crystal, symmetry, method, result
KPdInCl₆, P312, r²SCAN+rVV10 shifted to the HSE06 gap, refractive index at long wavelengths 1.80; electronic permittivity 3.24; refractive index at 589 nm 1.85; birefringence at long wavelengths 0.044; birefringence at 589 nm 0.059; Abbe number 17
LaUO₂Cl₂, P4mm, r²SCAN+U shifted to the HSE06 gap, refractive index at long wavelengths 2.08; electronic permittivity 4.32; refractive index at 589 nm 2.17; birefringence at long wavelengths 0.058; birefringence at 589 nm 0.068; onset of direct absorption at 1 per μm 2.37 eV